Simulation summary

formula & space group & system & method & remark & result \\
\hline
HfO2 (hafnium dioxide) & Pca21, no. 29 & defect pair of oxygen-site fluorine and hafnium-site strontium (F_O–Sr_Hf), charge 0, spin 1/2, on the O site with 3 Hf at a mean 2.10 Å, about C1 symmetry, nucleus: O with 3 Hf at 2.03 to 2.14 Å, 4.54 Å from the atom with the most spin & r2SCAN on HSE06 geometries & this charge is never the stable one; the electron may be partly the host's own; in a test radical the isotropic part was over 25% off the all-electron value & isotropic ¹⁷O hyperfine coupling a -3.66 MHz; axial ¹⁷O hyperfine coupling b (A∥ = a + 2b) -3.70 MHz \\
4H-carborundum & P63mc, no. 186 & defect pair of silicon-site aluminum and carbon-site chlorine (Al_Si–Cl_C), 4H polytype, charge -1, spin 1/2, on the hexagonal site of C and the quasi-cubic site of Si, about C1 symmetry, nucleus: Si with 4 C at 1.88 to 1.90 Å, 2.65 Å from the atom with the most spin & PBEsol on HSE06 geometries & - & net spin on the atom (in its Voronoi cell) 0.052 electrons \\
RuH2(PF3)2(a) → RuH2(PF3)(a) + PF3(a), RuAl(110), Al/Ru termination & - & - & harmonic transition-state theory on r2SCAN+rVV10//rev-vdW-DF2 & the same calculation in rev-vdW-DF2 missed its lab check on barriers; a bond is so stretched that an adsorbate may be little more than its pieces; a ligand is bound by another atom than usual; the slab's lower magnetic state isn't used & log10 of the forward rate constant in s⁻¹ (200 °C) 12.2; log10 of the forward rate constant in s⁻¹ (300 °C) 12.3; log10 of the forward rate constant in s⁻¹ (400 °C) 12.3 \\
quartz (silicon dioxide) & P3221, no. 154 & defect pair of silicon-site arsenic and silicon-site zirconium (As_Si–Zr_Si), charge 0, spin 1/2, about C1 symmetry, nucleus: Zr with 5 O at 1.92 to 2.84 Å, part of the defect, 3.25 Å from the atom with the most spin & r2SCAN on HSE06 geometries & this charge is never the stable one & quadrupole coupling eQVzz/h of ⁹¹Zr 43.4 MHz; net spin on the atom (in its Voronoi cell) 0.000 electrons \\
C & Fd-3m & Sn on C's site next to interstitial H, net spin 0 μB at charge +1 and 1 μB at charge 0 & DFT (r2SCAN) & the pair isn't bound at some charges; one vibration describes it poorly; such values missed their lab check & Huang Rhys factor (charge +1, from the geometry of charge 0) 12; effective phonon energy (charge +1, along the +1/0 configuration coordinate) 131 meV; Huang Rhys factor (charge 0, from the geometry of charge +1) 6.7; effective phonon energy (charge 0, along the +1/0 configuration coordinate) 108 meV; emission width at 0 K (hole capture at charge 0) 0.22 eV \\
gaseous AsH2(NiPr2) & - & name: (diisopropylamino)arsine & r2SCAN-D4//ωB97X-D3(BJ) & not checked against measurements & vertical ionization energy 7.61 eV \\
the gas-phase reaction Ti(C5Me5)(OMe)3 → Ti(OMe)3 + C5Me5 & - & - & a collision-limit estimate on PBE0-D3(BJ) & not checked against measurements & log10 of an upper bound on the high-pressure rate constant in s⁻¹ (200 °C) -8.9; log10 of an upper bound on the high-pressure rate constant in s⁻¹ (300 °C) -3.7; log10 of an upper bound on the high-pressure rate constant in s⁻¹ (400 °C) -0.1 \\
aqueous [Ce(NO3)(H2O)7]²⁺ ion & - & capped square antiprismatic, doublet, ligand bound by 2 O; ligand, in any protonation state: nitrate & B3LYP-D4/C-PCM with no outer waters & - & shortest bond length from Ce to the ligand's O 2.656 Å; longest bond length from Ce to the ligand's O 2.681 Å; shortest bond length from Ce to water 2.556 Å; longest bond length from Ce to water 2.598 Å \\
Os2Al3 & I4/mmm, no. 139 & freestanding [110]-oriented nanowire, 1.18 nm in diameter,, 35 atoms/cell, cell formula Al21Os14, 300 K, I ∥ wire axis & RPBE on rescaled r2SCAN geometries & not checked against measurements; partly reconstructed from the ideal cut; its moments gain little, and may vanish with more k-points & ballistic conductance 4.33 G₀; ballistic conductance per cross-sectional area 0.301 ×10¹⁵ S/m²; ratio to the bulk's ballistic conductance per area 0.540; ratio to the bulk's conductivity (at the same constant relaxation time) 0.237; share of the ballistic conductance in the majority spin channel 55 % \\
monoclinic gallia & - & gallium-site rhenium (Re_Ga), charge +1, spin 3/2, on the Ga site with 6 O at a mean 2.00 Å, about Cs symmetry, nucleus: Ga with 4 O at 1.82 to 1.89 Å, 3.37 Å from the atom with the most spin & PBEsol on HSE06 geometries & the isotropic part lacks core polarization & isotropic ⁶⁹Ga hyperfine coupling a 21.4 MHz; axial ⁶⁹Ga hyperfine coupling b (A∥ = a + 2b) 1.17 MHz \\
sigma-5 (310)[001] symmetric tilt grain boundary in fcc Al with Zn impurity & - & 1 solute atom per 1.01 nm² & DFT (PBEsol) & only its sign in r2SCAN was checked against measurements & Rice-Wang change in the work of separation per solute atom (negative if embrittling) (solute at its most stable site on either fracture surface) -0.13 eV \\
amorphous In-Ga-O with In:Ga = 2:1 & - & hydroxyl's O at interstitial H (charge -1; with two electrons trapped on metals) & r2SCAN ΔSCF & a learned potential made the glass; most sites may ionize in a larger cell; some sites aren't minima in HSE06; some sites include a lasting rearrangement of the glass; most sites are probably less stable than at charge +1 & scatter (1σ) of the core-level O 1s binding-energy shift (over 33 sites) 0.50 eV \\
amorphous indium gallium zinc oxide with an atomic ratio of In:Ga:Zn = 3:1:2 & - & H atom (neighbours In at 1.81 Å (which has 4 O), In at 2.16 Å (4 O); nearest O at 2.49 and 2.81 Å) at an O vacancy holding one H (charge -1; as H on metal; the missing O was bonded to 3 In; nearest metals In at 1.9 Å, In at 2.2 Å, In at 2.2 Å, Zn at 3.5 Å and Zn at 3.5 Å) & HSE06 on r2SCAN geometries & such values missed their lab check, which had only other elements; a learned potential made the glass; it may ionize in a larger cell; metals trap two of the electrons, and in HSE06 such forms are almost never as stable as charge +1; includes a lasting rearrangement of the glass & quadrupole coupling C_Q of ²H 0.065 MHz; field-gradient asymmetry η 0.01 \\
Pd2Si & P-62m & Sn migration by the vacancy mechanism, on Pd's site, paired with a vacancy of Pd, rich limits set by the pure elements or spontaneous vacancies, ignoring other compounds & DFT (r2SCAN) & this method missed its lab check; an upper bound; diffusion in real samples may be far faster & activation energy of diffusion with equilibrium vacancies (Pd-rich) 2.56 eV; activation energy of diffusion with equilibrium vacancies (Si-rich) 1.53 eV \\
transition state 2 of the Si(OSiH3)(OH)2-OSiH3 + OH⁻ reaction in aqueous solution (Si–O scission, cluster model of SiO2) & - & 4 further explicit waters, etchant at 1 mol/L, associative path; at this point: Si-O breaks & ωB97M-V/SMD//B3LYP-D4 & - & Si-O Wiberg bond order (bond to the leaving group) 0.24; intrinsic atomic orbital charge on the central Si 1.87 e; intrinsic atomic orbital charge on the leaving O -1.04 e \\
GaSb (space group F-43m) doped with 5.5×10²⁰ cm⁻³ Pb occupying 3.12% of the Ga sublattice & - & neutral dopants in a periodic supercell, undoped r2SCAN+rVV10 lattice parameters & DFT (r2SCAN) & - & mean linear lattice strain if the cell were freed 0.427 %; linear lattice strain per dopant density 7.78 Å³ \\
H interstitial in amorphous In-Hf-O (In:Hf = 5:1) & - & charge state +1, H forms a hydroxyl on an O with three In neighbours (2.19, 2.20, 2.38 Å), nearest other O 2.36 Å from H & DFT (r2SCAN) & a learned potential made the glass; this method's wavenumbers just missed their lab check & harmonic O-H stretch wavenumber 3718 cm-1; O-H bond length 0.966 Å; Bader charge of H 0.56 e \\
bixbyite In2O3 & Ia-3 & N on O's site next to Ti on In's site, charge +1, spin 1/2, on the In site with 6 O at a mean 2.19 Å, about C1 symmetry, nucleus: In with 5 O at 2.09 to 2.20 Å and 1 N at 2.50 Å, 2.5 Å from the atom with the most spin & PBEsol on HSE06 geometries & this charge is never the stable one; the isotropic part lacks core polarization & isotropic ¹¹⁵In hyperfine coupling a -151 MHz; axial ¹¹⁵In hyperfine coupling b (A∥ = a + 2b) 9.11 MHz \\
an NbOI2-type monolayer of NbOI2 & - & at -1% biaxial strain, relaxed from a polar start & DFT (LDA) & the same calculation in r2SCAN+rVV10 missed its lab check; it has no polar well & polar displacement of the metals along the metal-oxygen chain axis 0.000 Å \\
clean (110) surface of molybdenum & - & band of the Pt-C stretch of CH3 bonded to Pt (mixed with the Pt-C stretch of CH3 bonded to two Mo and Pt; one mode per cell) at the reacting site after the step Pt(MeCp)Me3 → Pt(MeCp)Me2* + Me*, in-plane cell area of 1.1 nm² & r2SCAN+rVV10 & not checked against measurements; other bonds also changed, which the equation doesn't show; the product may have lower forms & infrared intensity (per cell, field normal to the surface) 1.6 km/mol \\
Zr_Ti in a-Ti47N33O20 & - & site average & PBEsol on r2SCAN geometries & not checked against measurements; a learned potential made the glass & substitution energy (against bulk Zr and bulk Ti) 0.19 eV \\
TaCl5* + Si* → TaCl4* + SiCl* on TaSi2(10-12) (Si termination, precovered with 11.8 Si per nm²) & - & in-plane cell area 1.53 nm² & rev-vdW-DF2 & this method missed its lab check on clean surfaces' barriers; the surface itself rearranges; the clean surface was searched harder than the layer & energy of the transition state less that on the clean surface, both relative to the gas 0.43 eV \\
a Ga dangling bond (backed by three N) with Si in place of the Ga near the interface of HfO2 on GaN(0001) & - & 0.7 Å into the GaN from interface 1, the Ga face, (0001), of GaN against HfO2 & HISS & one site in one model; a hybrid's energy for a metal is a doubtful reference; not checked against measurements & passivation reaction energy (negative if exothermic) exchanging atoms with Si and α-Ga (Fermi level at mid-gap of GaN) -0.35 eV \\
quartz-type germanium oxide & - & missing oxygen atom (V_O), total magnetic moment 0 μB for q = +2 and 1 μB for q = +1 & DD-r2SCAN & one charge is never the lowest (negative U); an unsure charge correction & transition level above valence band (+2/+1) 4.32 eV; transition level below conduction band (+2/+1) 3.50 eV \\
Cu in place of Sc at the Al3Sc(111) / TaN(0001) (WC-type, Ta-terminated) coincidence interface & - & solute coverage 1 atom per 0.87 nm², 1:4 coincidence cell, 0° rotation, TaN strained -1.6% and -1.6% & DFT (PBEsol) & not checked against measurements; an idealized interface, with no sites tried inside the TaN & segregation energy from a substitutional site in bulk Al3Sc (negative if bound) (most stable site) -0.57 eV \\
cubic boron monoarsenide & F-43m, no. 216 & defect pair of arsenic on the boron site and a missing boron atom (As_B–V_B), ground-state configuration in each charge state & hybrid DFT (HSE06) & the spin is unsure; not checked against measurements & transition level above valence band (+1/0) 0.30 eV; pressure coefficient of the transition level's height above the valence band (+1/0) -9 meV/GPa; pressure coefficient of the transition level's depth below the conduction band (+1/0) 3 meV/GPa \\
H segregant at the Σ11 (332)[1-10] STGB in fcc Cu & - & site of lowest segregation energy, one solute atom per 1.20 nm² & DFT (r2SCAN) & - & shortest H-Cu distance from the solute 1.70 Å; Bader charge of the H solute -0.30 e; Voronoi volume of the H solute 8.4 Å³ \\
amorphous indium gallium zinc oxide with an atomic ratio of In:Ga:Zn = 1:2:1 & - & H atom (neighbours Zn at 1.71 Å (which has 3 O), In at 1.97 Å (5 O); nearest O at 2.79 and 2.79 Å) at an O vacancy holding one H (charge +1; as H on metal; the missing O was bonded to 2 In, 1 Ga and 1 Zn; nearest metals Zn at 2.0 Å, In at 2.2 Å, In at 2.3 Å, Ga at 2.5 Å and In at 3.3 Å) & HSE06 on r2SCAN geometries & such values missed their lab check, which had only other elements; a learned potential made the glass & quadrupole coupling C_Q of ²H 0.042 MHz; field-gradient asymmetry η 0.81 \\
CoSn & P6/mmm, no. 191 & glide by [0001] on the (11-20) slip plane, interplanar spacing 1.31 Å at the slip plane & DFT (r2SCAN) & - & slip vector length 4.190 Å \\
amorphous indium gallium zinc oxide with an atomic ratio of In:Ga:Zn = 1:3:2 & - & O atom (neighbours Ga at 1.87 Å (which has 4 O), Zn at 1.88 Å (3 O), In at 2.07 Å (5 O); 3.83 Å from the defect) at an O vacancy (charge 0; the missing O was bonded to 2 In, 1 Ga and 1 Zn; nearest metals In at 1.8 Å, Zn at 1.9 Å, In at 2.3 Å, Zn at 3.2 Å and Ga at 3.2 Å) & HSE06 on r2SCAN geometries & such values missed their lab check; a learned potential made the glass; includes a lasting rearrangement of the glass & quadrupole coupling C_Q of ¹⁷O 4.84 MHz; field-gradient asymmetry η 0.06 \\
the gas-phase oxidative addition Ru(acac)2(CO) + N2H4 → Ru(acac)2(NH2)2(CO) & - & acac: acetylacetonate & ωB97X-D3(BJ) & spin-contaminated & transition-state entropy at 298 K and 1 bar (relative to the separated reactants, singlet path, step 1 of 2) -172.1 J/(mol K); zero-point contribution to the transition-state enthalpy (relative to the separated reactants, singlet path, step 1 of 2) 5.1 kJ/mol \\
sixfold-coordinated site on the α-AlF3 (01-12) surface & - & ligand transfer F* + HI → I* + HF, which hands I to a top Al atom (originally bonded to 6 F), surface area of 1.92 nm² per cell & transition-state theory on r2SCAN+rVV10 & this method missed its lab check on barriers; a higher saddle may lie on the way; the barrier may be largely the molecule's release from another site; the products lie above the transition state & log10 of the rate of crossing the barrier in s⁻¹ (from the gas at 1 Torr, per free site, 150 °C) -0.9; log10 of the rate of crossing the barrier in s⁻¹ (from the gas at 1 Torr, per free site, 250 °C) -0.1; log10 of the rate of crossing the barrier in s⁻¹ (from the gas at 1 Torr, per free site, 350 °C) 0.4; log10 of the rate constant of crossing the barrier in s⁻¹ (from the adsorbed state, 150 °C) 0.2; log10 of the rate constant of crossing the barrier in s⁻¹ (from the adsorbed state, 250 °C) 2.7; log10 of the rate constant of crossing the barrier in s⁻¹ (from the adsorbed state, 350 °C) 4.4 \\